Crystal	System	Theory	Remark	+1/0 trap level above the valence band edge of amorphous In₃GaZn₂O₈ [eV]
near-interface N_O in an a-HfO₂/a-In₃GaZn₂O₈ stack	0.5 Å into the amorphous In3GaZn2O8 from interface 1, at a site bonded to 1 Ga + 1 Hf + 1 Zn	TASK	one site in one model; one charge is only metastable; the glass itself may hold the carrier; the same calculation in HSE06 missed its lab check	-0.02